DFT results

We ran r2SCAN+rVV10 with HSE06 band edges on the chlorine interstitial in h-BN (remark: a lower state may be missing) and found that its zero phonon line (electron capture at charge 0) is 3.58 eV, its relaxation energy (electron capture at charge 0) is 0.91 eV, its mean phonon energy (electron capture at charge 0) is 94 meV, its lower bound on the Huang Rhys factor (electron capture at charge 0) is 9.6, its classical barrier to nonradiative capture (electron capture at charge 0) is 1.98 eV and its emission width at 300 K (electron capture at charge 0) is 0.71 eV.
We ran HSE06-D3(BJ)//r2SCAN+rVV10 on the reaction Hacac → acac* + H* (by O-H scission; Hacac = acetylacetone (enol)) on a-WO3 with 4.1 OH/nm² (W native oxide model) (1.46 nm² surface unit cell) (remark: not checked against measurements; one patch of a glass that a learned potential made) and found that its reaction energy (from the separated reactants to the adsorbed products) is -1.17 eV.
We ran scalar-relativistic LDA on an isolated system of one neutral potassium atom and one neutral yttrium atom (lowest electronic state found, relative to the separated-atom limit) (remark: not checked against measurements) and found that its interaction energy (1.2 Å apart) is 62.95 eV, its interaction energy (1.3 Å apart) is 43.67 eV, its interaction energy (1.4 Å apart) is 30.52 eV, its interaction energy (1.5 Å apart) is 21.37 eV, its interaction energy (1.6 Å apart) is 14.90 eV and its interaction energy (1.8 Å apart) is 7.114 eV.
When the reaction [C5HF6O2]* + Ru(EtCp)2 → EtCp* + [C5HF6O2]Ru(EtCp)* (Ru(EtCp)2 = bis(ethylcyclopentadienyl)ruthenium) at a full inhibitor layer of hexafluoroacetylacetone (enol) (bound by Hhfac → C5HO2F6* + ½ H2; 2.8 per nm²) on bare TiN(100) (1.78 nm² cell) is calculated with r2SCAN+rVV10 (remark: not checked against measurements; from a constrained structure, not a true saddle; its electronic state is in doubt), the activation barrier (from the adsorbed state) is 8.44 eV.
We ran r2SCAN+rVV10 on layered hexagonal GaN (layers constrained to be planar) co-doped with 4.17% Mg on the cation sublattice and 4.17% O on the anion sublattice (fully relaxed, single Ga46Mg2N46O2 SQS) (remark: not checked against measurements) and found that its lattice constant a is 3.310 Å and its lattice constant c is 4.681 Å.
When a free-standing (001) film of 6 cation layers cut from polar orthorhombic (Pca21) HfO2 (polar axis c, with 1 × (O replaced by N on the positive face and O replaced by F on the negative face) per 26 Å² cell) is calculated with r2SCAN+rVV10 (remark: not checked against measurements; the k-mesh can miss a band edge), the electron affinity (from the bulk band edge, polarization's positive face) is 2.42 eV and the electron affinity (from the bulk band edge, polarization's negative face) is 2.75 eV.
When a vacant O site near the interface of SiO2 on Si3N4 (a-SiO2 side, 2.6 Å from interface 2, site with 2 Si nearest neighbors, Fermi level at the valence band maximum of a-Si3N4, O2 molecule reference) is calculated with HSE06 (remark: one site in one model; not checked against measurements), the formation energy (charge +1) is 4.51 eV and the formation energy (charge 0) is 4.63 eV.
We ran binary-encounter-Bethe (BEB) theory on Hartree-Fock orbitals with an ωB97M-V threshold on gaseous AlCl2(OtBu) (name: (tert-butoxo)dichloroaluminium) (remark: not checked against measurements) and found that its electron-impact ionization rate coefficient (Maxwellian electrons, kT = 2 eV) is 2.7e-16 m³/s, its electron-impact ionization rate coefficient (Maxwellian electrons, kT = 3 eV) is 2.8e-15 m³/s, its electron-impact ionization rate coefficient (Maxwellian electrons, kT = 5 eV) is 2.2e-14 m³/s and its electron-impact ionization rate coefficient (Maxwellian electrons, kT = 10 eV) is 1.3e-13 m³/s.
We ran rev-vdW-DF2 on AlH(N(CH3)2)2 adsorbed on Al-terminated RuAl(100) and found that its Al-H bond length within the adsorbate is 1.73 Å.
When one B atom on free-standing monolayer h-BN with a single N vacancy (the relaxed defect's two sides differ, and one is called the upper) is calculated with HSE06-D3(BJ) on r2SCAN+rVV10 geometries (remark: r2SCAN+rVV10 missed the one such barrier measured; only between two bound sites, not for getting free; leaving the opening costs more; changing places with one of the sheet's atoms may be far easier; partly strain, at r2SCAN+rVV10's lattice constant), the barrier to pass through the sheet from where it lands (from above) is 0.12 eV and the barrier to pass through the sheet from where it lands (from below) is 0.12 eV.
When F occupying the oxygen site in amorphous 4:2:3 In-Ga-Zn oxide (O site with d(O–Ga) = 1.83 Å, d(O–Zn) = 2.03 Å, d(O–In) = 2.18 Å in the defect-free cell) is calculated with HSE06 (remark: a learned potential made the glass; not checked against measurements; one site in one model), the transition level below conduction band (+1/-1) is -1.10 eV.
When the gas-phase oxidative addition RhCl3 + HI → RhHCl3I is calculated with ωB97M-V//ωB97X-D3(BJ) (remark: this method missed its lab check on transition metals' reaction enthalpies; a ground state's spin is unsure; a species has a lower, rearranged form), the reaction enthalpy at 298 K is -10.1 kJ/mol, the Gibbs energy of reaction at 100 °C and 1 bar is 37.9 kJ/mol, the Gibbs energy of reaction at 200 °C and 1 bar is 50.8 kJ/mol, the Gibbs energy of reaction at 300 °C and 1 bar is 63.5 kJ/mol and the Gibbs energy of reaction at 400 °C and 1 bar is 76.1 kJ/mol.
When LiCu2Ge (Fm-3m) (r2SCAN structure) is calculated with r2SCAN + Boltzmann transport with a constant mean free path (remark: this method missed its lab check), the ordinary weak-field Hall coefficient at 295 K (negative if electron-like) is 1.59 ×10⁻¹⁰ m³/C.
When an O atom (bonded to 2 In, 1 Ga and 1 Zn; 2.53 Å from the defect) at an O vacancy holding one H (charge -1; as H on metal; the missing O was bonded to 2 In and 2 Ga; nearest metals In at 2.0 Å, In at 2.3 Å, Ga at 2.3 Å, Ga at 2.3 Å and In at 2.9 Å) in amorphous In-Ga-Zn oxide (In:Ga:Zn = 3:2:1) is calculated with HSE06 on r2SCAN geometries (remark: such values missed their lab check; a learned potential made the glass; it may ionize in a larger cell; metals trap two of the electrons, and in HSE06 such forms are almost never as stable as charge +1), the quadrupole coupling C_Q of ¹⁷O is 2.43 MHz.
When a Zn atom (with a share of the trapped electrons; neighbours O at 1.95, 2.00 and 2.14 Å; nearest metal Zn at 2.48 Å; 3.54 Å from the defect) at interstitial H (charge -1; as a hydroxyl; nearest metals Zn at 2.3 Å, In at 2.4 Å, Zn at 2.4 Å, Zn at 2.5 Å and Zn at 2.8 Å) in glassy InGaZnO4 is calculated with r²SCAN (remark: such values missed their lab check; a learned potential made the glass; it may ionize in a larger cell; metals trap two of the electrons, and in HSE06 such forms are almost never as stable as charge +1; includes a lasting rearrangement of the glass), the quadrupole coupling C_Q of ⁶⁷Zn is 19.1 MHz and the field-gradient asymmetry η is 0.80.
We ran HISS on N-doped amorphous Ga-Zn-O (one N_O, Ga:Zn = 1:5) (on a threefold O site with Ga (1.82, 1.84 Å) and Zn (1.98 Å) neighbors in the defect-free host, Fermi energy at the conduction band edge, with respect to ½N2 and ½O2) (remark: a learned potential made the glass; not checked against measurements, and a related check on crystals missed; a single hole may be bound too weakly; one site in one model) and found that its formation energy (charge 0) is 4.81 eV.
When the reaction of HF with Si(OSiH3)(OH)2–OSiH3 (model compound for SiO2) that cleaves the Si–O linkage in aqueous solution (associative attack at 1 molar etchant, with 6 more water molecules included explicitly) is calculated with r2SCAN-D4/SMD//B3LYP-D4 (remark: this method missed its lab check), the Gibbs energy barrier at 25 °C (largest rise from the reactants or any minimum reached first) is 52.1 kJ/mol and the log10 of the Eyring rate per bond in s⁻¹ (25 °C, 1 mol/L of etchant) is 3.7.
When the gas-phase dissociative ionization e⁻ + MoCpH2 → MoCpH + H⁺ + 2 e⁻ is calculated with r2SCAN-D4//ωB97X-D3(BJ) (remark: not checked against measurements; a ground state's spin is unsure), the thermochemical threshold energy at 0 K is 16.43 eV.
We ran PBEsol on wurtzite-structure AlN containing 25 at.% magnesium and 12.5 at.% tantalum relative to total cations (cell relaxed to zero stress, single Al30Mg12Ta6N48 SQS, lowest-energy polarization inversion path found with no imposed uniformity, 48 f.u.) (remark: not checked against measurements) and found that its switching barrier is 41.7 meV per formula unit.
When atomic Br adsorbed on bare NiSi(010), in the setting Pnma, whose b is the shortest axis (coverage 0.89 per nm²) is calculated with vdW-DF2 (remark: not checked against measurements; the thin slab distorts; the surface is metastable, as it has a lower form), the adsorption energy (negative if bound) is -2.77 eV and the adsorption energy (against half a free Br2 molecule) is -1.72 eV.
When Ta vacancy in amorphous Cu50Ta50 (averaged over the different sites) is calculated with r²SCAN (remark: not checked against measurements; a learned potential made the glass; only 2 sites gave a value; sites were chosen for an easy hop of the host's atom), the formation energy (against bulk Ta) is 2.33 eV.
When La on Hf's site in a stack of amorphous HfO2 between Ru(0001) electrodes (distance to the outermost electrode plane 2.6 Å, interface 1, neighbours: 5 O, 3 Ru, sheet density 10.5×10¹³ cm⁻²) is calculated with HSE06 (remark: one site in one model; includes a wider rearrangement of the stack; run without spin; only its sign was checked against measurements), the shift of the electron barrier (positive if the effective work function rises) is 0.41 eV.
We ran TASK on interstitial H near the interface of amorphous Hf0.5Zr0.5O2 on amorphous SiO2 (4.5 Å into the amorphous Hf0.5Zr0.5O2 from interface 1, bonded to 1 O at charge +2, bonded to 1 Hf + 1 Zr at charge -2) (remark: one site in one model; a metastable level in HSE06; the glass itself may hold the carrier; the H stays a proton, with its electrons on the stack's own atoms; the same calculation in HSE06 missed its lab check) and found that its transition level above valence band of amorphous Hf0.5Zr0.5O2 (+1/0) is 4.87 eV.
When an O atom (bonded to 1 H at 0.96 Å, 1 Si at 1.71 Å and 1 Hf at 2.24 Å; bonded to the added H; 1.8 Å into the amorphous SiO2 from the interface) at interstitial H (charge +1; 2.3 Å into the amorphous SiO2 from the interface) in a stack of amorphous HfO2 on amorphous SiO2 is calculated with PBEsol ΔSCF on HSE06 geometries (remark: atoms' shifts narrowly missed their lab check; one small model of the interface; includes a wider rearrangement of the stack; atoms move off their sites), the core-level O 1s binding-energy shift (relative to the same atom without the defect) is 1.32 eV, the initial-state part of the O 1s shift (relative to the same atom without the defect) is 0.76 eV and the final-state (screening) part of the O 1s shift (relative to the same atom without the defect) is 0.56 eV.
When the etch step (*O)3SiF + H2O(g) → (*O)2SiF(OH) + *OH (H2O breaking the Si-O back bond) on amorphous SiO2 with 4.1 OH per nm² (at a site where one Si atom starts bonded to F at 1.58, O at 1.60, O at 1.61, O at 1.64 Å, 1.45 nm² cell) is calculated with ωB97M-V//r2SCAN+rVV10 with a CCSD(T) cluster correction (remark: not checked against measurements; one patch of a glass that a learned potential made; one site of one small amorphous model; the reference surface relaxed to a lower form; the surface is metastable, as it has a lower form), the adsorption energy before reaction (negative if bound) is -0.61 eV and the reaction energy (from the separated reactants to the product) is -1.26 eV.
We ran r2SCAN + harmonic transition-state theory on V_O defect in the interface region of a-SiO2 on a-InGaZnO4, interface model 2 (1.8 Å into the amorphous SiO2 from interface 1, total charge 0, reaction: Si-Si + HCl → Si-Cl + H-Si) (remark: one path at one site in one model; may include a change elsewhere in the stack; only H's modes are counted, with one too many at the saddle; no tunnelling; not checked against measurements) and found that its kinetic isotope effect on the forward rate, hydrogen over deuterium (at 125 °C) is 1.7, its kinetic isotope effect on the forward rate, hydrogen over deuterium (at 400 °C) is 1.3, its kinetic isotope effect on the reverse rate, hydrogen over deuterium (at 125 °C) is 2.3 and its kinetic isotope effect on the reverse rate, hydrogen over deuterium (at 400 °C) is 1.5.
When a short-circuited SrRuO3/PbTiO3/SrRuO3 (001) capacitor with a tetragonal P4mm film and SrO-terminated electrodes (abrupt interfaces, cubic perovskite SrRuO3 strained to match a single-domain, TiO2-terminated film of 17 cation planes, biaxial film strain -3%) is calculated with PBEsol on r2SCAN+rVV10 geometries (remark: the same calculation in r2SCAN+rVV10 missed its lab check; sensitive to spin; carriers spilled into the film in r2SCAN+rVV10, so barriers and fields reflect a pinned band edge, not the interface; includes any change in the interface's bonding), the change in the electron barrier on polarization switching (pointing away from the electrode minus toward it) is 2.37 eV.
When SiF2(OH)(CH3) + HF → CH4 + SiF3(OH) (in water) (solutes in molecular (undissociated) form, 1 M in pure water, implicit solvation only) is calculated with r2SCAN-D4/SMD//B3LYP-D4 (remark: checked against only a few measurements; the continuum hydrates HF too weakly), the Gibbs energy of reaction at 25 °C is -116.0 kJ/mol.
We ran DD-PBE0 on hydrogen interstitial defect in a-In-Ga-O, In/Ga = 3/1 (remark: a learned potential made the glass; the activation energy is too high, to judge by measurements) and found that its standard deviation over samples of the long-range migration barrier from the deepest site (charge +1) is 0.17 eV.
When the reaction Si-N + NH3 → Si-NH2 + H-N of one molecule with one Si-N bond in SiN:H (amorphous, H content 20 at.%, model Si44N62H26) (one typical bond, r = 1.72 Å, θ(Si–N–Si) = 123°/147° to it, nearest neighbors of attacked Si: 4 N, of leaving N: 3 Si) is calculated with r2SCAN+rVV10 (remark: the glass is a bond-switching model), the zero-point correction to the energy of the molecule beside the bond before it reacts (relative to the free gas and the empty glass) is 0.11 eV.
When CHCHCHCO* → CCHCHCO* + H* on Ru(0001) is calculated with optB88-vdW//rev-vdW-DF2 (remark: not checked against measurements), the reaction energy (each species adsorbed separately) is -0.34 eV.
When a tin substitutional in face-centered cubic Al is calculated with r²SCAN (remark: the same calculation in PBEsol missed its lab check), the isotropic principal value of the elastic dipole (positive if it expands the crystal) is 6.3 eV.